Crystal  Space group  Case  Theory  Remark  ¹⁷⁷Hf Fermi contact hyperfine interaction [MHz]  Dipolar ¹⁷⁷Hf hyperfine coupling constant T (A∥ = a_iso + 2T) [MHz]
baddeleyite-type hafnium dioxide  -  complex of La replacing Hf and Nb replacing Hf (La_Hf–Nb_Hf), charge +2, spin 1, about C1 symmetry, nucleus: Hf with 7 O at 2.00 to 2.42 Å, 7.44 Å from the atom with the most spin  HSE06 hybrid DFT  the isotropic part lacks core polarization  -12.6  0.51
ordered Hf0.5Zr0.5O2  Pc  Y replacing Hf (Y_Hf), polar orthorhombic phase, Hf and Zr in alternate (001) planes, charge +1, spin 1, about C1 symmetry, nucleus: Hf with 7 O at 2.01 to 2.20 Å, 2.2 Å from the atom with the most spin  PBEsol on HSE06 geometries  a lower, rearranged state exists; the defect's images may have set the spin's place; the isotropic part lacks core polarization  -11.2  -0.24